Formula & Symmetry & Case & Theory & Remark & Result \\
\hline
AlN & - & C$_{Al}$ center, net spin 0 μB at charge +1 and 1 μB at charge 0 & HSE06 & such values missed their lab check & ΔE$_{rel}$ at q = +1, initial geometry q = 0 1.43 eV \\
m-HfO$_2$ & - & C$_{O}$-La$_{Hf}$, on the O site with 4 Hf neighbours at a mean 2.20 Å, net spin 1 μB at charge 0 and 0 μB at charge -1 & HISS & such values missed their lab check & ΔE$_{rel}$ at q = 0, initial geometry q = -1 1.23 eV; S$_{HR}$ in charge state 0, from the geometry of charge state -1 32; effective mode energy in charge state 0, one-dimensional 0/-1 configuration coordinate 33 meV; ΔE$_{rel}$ at q = -1, initial geometry q = 0 1.19 eV; S$_{HR}$ in charge state -1, from the geometry of charge state 0 33; effective mode energy in charge state -1, one-dimensional 0/-1 configuration coordinate 31 meV \\
ZnO & - & N$_{O}$-H$_{i}$, net spin 1 μB at charge +1 and 0 μB at charge 0, in a metastable form at charge 0 & HSE06 & such values missed their lab check & ΔE$_{rel}$ at q = 0, initial geometry q = +1 1.02 eV \\
Si & - & B$_{Si}$-Te$_{Si}$, net spin 0 μB at charge +1 and 1 μB at charge 0 & HISS & depends on the cell's size; such values missed their lab check & ΔE$_{rel}$ at q = +1, initial geometry q = 0 0.02 eV; S$_{HR}$ in charge state +1, from the geometry of charge state 0 0.55; effective mode energy in charge state +1, one-dimensional +1/0 configuration coordinate 39 meV; ΔE$_{rel}$ at q = 0, initial geometry q = +1 0.02 eV; S$_{HR}$ in charge state 0, from the geometry of charge state +1 0.52; effective mode energy in charge state 0, one-dimensional +1/0 configuration coordinate 37 meV \\
3C-SiC & - & Pt$_{Si}$ center, net spin 1 μB at charge +1 and 2 μB at charge 0 & r2SCAN & the spin is unsure; such values missed their lab check & ΔE$_{rel}$ at q = +1, initial geometry q = 0 0.25 eV; S$_{HR}$ in charge state +1, from the geometry of charge state 0 3.9; effective mode energy in charge state +1, one-dimensional +1/0 configuration coordinate 54 meV; ΔE$_{rel}$ at q = 0, initial geometry q = +1 0.26 eV; S$_{HR}$ in charge state 0, from the geometry of charge state +1 3.9; effective mode energy in charge state 0, one-dimensional +1/0 configuration coordinate 57 meV \\
sinoite (Si$_2$N$_2$O) & - & N$_{O}$ center, net spin 2 μB at charge +1 and 1 μB at charge 0, in a metastable form at charge 0 & HISS & such values missed their lab check & ΔE$_{rel}$ at q = +1, initial geometry q = 0 1.08 eV; S$_{HR}$ in charge state +1, from the geometry of charge state 0 18; effective mode energy in charge state +1, one-dimensional +1/0 configuration coordinate 51 meV; ΔE$_{rel}$ at q = 0, initial geometry q = +1 1.24 eV; S$_{HR}$ in charge state 0, from the geometry of charge state +1 20; effective mode energy in charge state 0, one-dimensional +1/0 configuration coordinate 56 meV \\
alpha-Al$_2$O$_3$ & - & C$_{O}$-Va$_{O}$, net spin 0 μB at charge +2 and 1 μB at charge +1, in a metastable form at charge +1 & DD-r2SCAN & it has rearranged away from the named sites; a lower electronic state was found; such values missed their lab check & ΔE$_{rel}$ at q = +2, initial geometry q = +1 2.15 eV; S$_{HR}$ in charge state +2, from the geometry of charge state +1 37; effective mode energy in charge state +2, one-dimensional +2/+1 configuration coordinate 53 meV; ΔE$_{rel}$ at q = +1, initial geometry q = +2 3.43 eV; S$_{HR}$ in charge state +1, from the geometry of charge state +2 63; effective mode energy in charge state +1, one-dimensional +2/+1 configuration coordinate 51 meV \\
bixbyite In$_2$O$_3$ & - & Os$_{In}$ center, on the In site with 6 O neighbours at a mean 2.19 Å, net spin 2 μB at charge +3 and 3 μB at charge +2, in a metastable form at charge +2 & r2SCAN & such values missed their lab check & ΔE$_{rel}$ at q = +3, initial geometry q = +2 0.78 eV; S$_{HR}$ in charge state +3, from the geometry of charge state +2 21; effective mode energy in charge state +3, one-dimensional +3/+2 configuration coordinate 32 meV; ΔE$_{rel}$ at q = +2, initial geometry q = +3 0.92 eV; S$_{HR}$ in charge state +2, from the geometry of charge state +3 24; effective mode energy in charge state +2, one-dimensional +3/+2 configuration coordinate 33 meV \\
beta-Si$_3$N$_4$ & - & P$_{Si}$-Va$_{N}$, on the N site with 3 Si neighbours at a mean 1.74 Å, net spin 1 μB at charge +1 and 0 μB at charge 0 & r2SCAN & one charge is never the lowest (negative U); such values missed their lab check & ΔE$_{rel}$ at q = +1, initial geometry q = 0 0.81 eV; S$_{HR}$ in charge state +1, from the geometry of charge state 0 16; effective mode energy in charge state +1, one-dimensional +1/0 configuration coordinate 43 meV; ΔE$_{rel}$ at q = 0, initial geometry q = +1 0.95 eV; S$_{HR}$ in charge state 0, from the geometry of charge state +1 16; effective mode energy in charge state 0, one-dimensional +1/0 configuration coordinate 52 meV \\
beta-Ga$_2$O$_3$ & C2/m & Pb$_{Ga}$ center, on the Ga site with 6 O neighbours at a mean 2.00 Å, net spin 1 μB at charge 0 and 0 μB at charge -1 & HISS & one charge is never the lowest (negative U); such values missed their lab check & ΔE$_{rel}$ at q = 0, initial geometry q = -1 1.22 eV; S$_{HR}$ in charge state 0, from the geometry of charge state -1 27; effective mode energy in charge state 0, one-dimensional 0/-1 configuration coordinate 40 meV; ΔE$_{rel}$ at q = -1, initial geometry q = 0 1.23 eV; S$_{HR}$ in charge state -1, from the geometry of charge state 0 28; effective mode energy in charge state -1, one-dimensional 0/-1 configuration coordinate 38 meV \\
InGaZnO$_4$ & P2/m & N$_{O}$-Sn$_{Ga}$, with its cations ordered, on the O site with 2 Ga + 2 Zn neighbours at a mean 2.03 Å, net spin 1 μB at charge +1 and 0 μB at charge 0, in a metastable form at charge 0 & r2SCAN & such values missed their lab check & ΔE$_{rel}$ at q = +1, initial geometry q = 0 0.66 eV; S$_{HR}$ in charge state +1, from the geometry of charge state 0 21; effective mode energy in charge state +1, one-dimensional +1/0 configuration coordinate 23 meV; ΔE$_{rel}$ at q = 0, initial geometry q = +1 0.94 eV; S$_{HR}$ in charge state 0, from the geometry of charge state +1 27; effective mode energy in charge state 0, one-dimensional +1/0 configuration coordinate 29 meV \\
ZrSiO$_4$ & I4$_1$/amd & N$_{O}$ center, net spin 1 μB at charge +2 and 0 μB at charge +1, in a metastable form at charge +1 & DD-r2SCAN & one charge is never the lowest (negative U); the same atoms are lower as another defect; such values missed their lab check & ΔE$_{rel}$ at q = +2, initial geometry q = +1 1.32 eV; S$_{HR}$ in charge state +2, from the geometry of charge state +1 23; effective mode energy in charge state +2, one-dimensional +2/+1 configuration coordinate 51 meV; ΔE$_{rel}$ at q = +1, initial geometry q = +2 1.36 eV; S$_{HR}$ in charge state +1, from the geometry of charge state +2 23; effective mode energy in charge state +1, one-dimensional +2/+1 configuration coordinate 52 meV \\
α-quartz SiO$_2$ & - & B$_{i}$ center, net spin 1 μB at charge 0 and 0 μB at charge -1, in a metastable form at charge 0 & HSE06 & one charge is never the lowest (negative U); such values missed their lab check & ΔE$_{rel}$ at q = 0, initial geometry q = -1 1.49 eV; ΔE$_{rel}$ at q = -1, initial geometry q = 0 1.99 eV \\
rutile TiO2 & P42/mnm & Mg on Ti's site, net spin 0 μB at charge 0 and 1 μB at charge -1, in a metastable form at charge -1 & DD-r2SCAN & the same atoms are lower as another defect; one charge is never the lowest (negative U); depends on the cell's size; such values missed their lab check & ΔE$_{rel}$ at q = 0, initial geometry q = -1 0.89 eV; S$_{HR}$ in charge state 0, from the geometry of charge state -1 17; effective mode energy in charge state 0, one-dimensional 0/-1 configuration coordinate 45 meV; effective mode energy in charge state -1, one-dimensional 0/-1 configuration coordinate 39 meV \\
C & Fd-3m & O on C's site next to a vacancy of C, net spin 0 μB at charge +2 and 1 μB at charge +1 & DD-r2SCAN & may be a broken-symmetry spin state; such values missed their lab check & ΔE$_{rel}$ at q = +2, initial geometry q = +1 0.12 eV; S$_{HR}$ in charge state +2, from the geometry of charge state +1 1.4; effective mode energy in charge state +2, one-dimensional +2/+1 configuration coordinate 86 meV; ΔE$_{rel}$ at q = +1, initial geometry q = +2 0.13 eV; S$_{HR}$ in charge state +1, from the geometry of charge state +2 1.4; effective mode energy in charge state +1, one-dimensional +2/+1 configuration coordinate 89 meV \\
HfZrO$_4$ & Pc & Va$_{O}$-H$_{i}$, on the O site with 2 Hf + 2 Zr neighbours at a mean 2.19 Å, net spin 1 μB at charge 0 and 0 μB at charge -1, in a metastable form at charge 0 & HSE06 & one charge is never the lowest (negative U); such values missed their lab check & ΔE$_{rel}$ at q = 0, initial geometry q = -1 1.09 eV; ΔE$_{rel}$ at q = -1, initial geometry q = 0 0.92 eV \\